First-principles data

| Formula | Case | Theory | Remark | Transition level above valence band of amorphous Al2O3 (+1/-1) [eV] |
|---|---|---|---|---|
| hydrogen interstitial close to the amorphous Al2O3/amorphous SiO2 interface | within amorphous Al2O3, 2.5 Å off interface 2, attached to 1 O in charge state q = +1, to 2 Al in charge state q = -1 | TASK | one site in one model; its depth differs with its charge; the same calculation in HSE06 missed its lab check | 2.81 |